Simulation summary

With r2SCAN ΔSCF on r2SCAN+rVV10 geometries, we obtain for a Si atom (in SiH3; bonded to 3 H, and to O of the surface) of reacted SiH4 (split into SiH3 (on O) and H (on Hf)) on bare (-111) surface of monoclinic HfO2 (coverage 0.76 × 10¹⁴ cm⁻²) (remark: not checked against measurements; other products may be lower) a core-level Si 2p3/2 binding-energy shift (relative to Si bonded to 4 H in gaseous SiH4) of -1.26 eV, an initial-state part of the Si 2p3/2 shift (relative to Si bonded to 4 H in gaseous SiH4) of 0.21 eV and a final-state (screening) part of the Si 2p3/2 shift (relative to Si bonded to 4 H in gaseous SiH4) of -1.47 eV.
Calculations on a C atom (in C2H6N; bonded to 3 H and N; one of 2 alike) of reacted Mo(NtBu)2(NMe2)2 (split into C10H24MoN3 (on Mo) and C2H6N (on Mo)) on adsorbate-free Mo (110) facet (coverage 0.65 × 10¹⁴ cm⁻²) with r2SCAN ΔSCF on r2SCAN+rVV10 geometries (remark: not checked against measurements; other products may be lower) yield a core-level C 1s binding-energy shift (relative to C bonded to 3 H and N in gaseous Mo(NtBu)2(NMe2)2, after adding the adsorbate-free surface's work function) of -0.63 eV, an initial-state part of the C 1s shift (relative to C bonded to 3 H and N in gaseous Mo(NtBu)2(NMe2)2, after adding the adsorbate-free surface's work function) of 1.70 eV and a final-state (screening) part of the C 1s shift (relative to C bonded to 3 H and N in gaseous Mo(NtBu)2(NMe2)2, after adding the adsorbate-free surface's work function) of -2.33 eV.
With transition-state theory on rev-vdW-DF2//r2SCAN+rVV10, we obtain for the reaction O-H* + HfCl4 → O-HfCl3* + HCl at a full inhibitor layer of butanethiol (bound by BuSH + OH* → C4H9S* + H2O; 5.6 per nm²), less one molecule per cell, on Cu2O(100) with 5.6 bridging OH per nm² (a model of copper's native oxide) (1.43 nm² cell, gas at 10 Pa) (remark: not checked against measurements; with estimated vibrations) a log10 of the net rate per site in s⁻¹, ignoring competing reactions (150 °C) of -10.7, a log10 of the net rate per site in s⁻¹, ignoring competing reactions (250 °C) of -8.7 and a log10 of the net rate per site in s⁻¹, ignoring competing reactions (350 °C) of -7.4.
Calculations on HF-induced splitting of Ga(OH)2(H2O)-PH2 (GaP model cluster) at its Ga–P bond under aqueous conditions (1 further explicit water, etchant at 1 mol/L, a path on which the metal first binds the new group) with r2SCAN-D4/SMD//B3LYP-D4 (remark: this method missed its lab check; in ωB97M-V/SMD it lies below a neighboring minimum, so is no barrier from that side; includes the metal's uptake of water; the metal may hold too few waters) yield a Gibbs energy of the third transition state relative to the separated reactants (Ga-P breaks, 25 °C) of -15.8 kJ/mol.
Calculations on an O vacancy holding one H (charge 0; as H on metal; the missing O was bonded to 1 In, 1 Ga and 1 Zn; nearest metals Ga at 1.8 Å, Zn at 1.9 Å, In at 2.7 Å, Zn at 3.0 Å and Zn at 3.3 Å) in a-InGaZnO (In:Ga:Zn = 2:1:2) with LAK on r2SCAN geometries (remark: not checked against measurements; a learned potential made the glass; it may ionize in a larger cell; this form is never the stable one in HSE06) yield a standard deviation of the whole ESR pattern from In, Ga and H hyperfine splittings of 713.5 mT, a standard deviation of the whole ESR pattern from In, Ga and H hyperfine splittings (without the nucleus that adds most) of 20.2 mT and a participation ratio of the spin (as a share of a cell of about 160 atoms) of 0.029.
With HSE06, we obtain for an O vacancy close to the o-Hf0.5Zr0.5O2(100)/a-SiO2 heterointerface (1.8 Å into the amorphous SiO2 from interface 1, total charge 0, reaction: Si-Si + H2 → Si-H + H-Si) (remark: one path at one site in one model; may include a change elsewhere in the stack; the products have a lower arrangement; not checked against measurements) an energy of the final state relative to the neutral site alone and H2 in the gas of 0.50 eV.
With PBEsol, we obtain for 6-atom Mo cluster on the clean buckled-dimer Si(100)-p(2×2) surface (putative global minimum, unreacted with the surface) (remark: the same calculation in r2SCAN+rVV10 missed its lab check; an atom lies within the surface; may include a change of the surface itself; rests on an intact structure that is metastable against reacting with the surface; a cluster reacted with the surface in this method; the flat form isn't level) a binding energy per atom against isolated adatoms (positive if bound) of 0.36 eV, an energy to detach one atom as an isolated adatom of 0.50 eV, an energy per atom relative to the bulk metal of 1.15 eV, a binding energy per atom against free atoms (positive if bound) of 5.97 eV and an energy to split into adsorbed clusters of 3 and 3 atoms of 1.38 eV.
Calculations on the gas-phase dissociation W(CO)4(NCMe)⁻ → W(CO)4⁻ + MeCN (NCMe: acetonitrile) with ωB97M-V//ωB97X-D3(BJ) (remark: not checked against measurements) yield a dissociation energy at 0 K of 0.82 eV.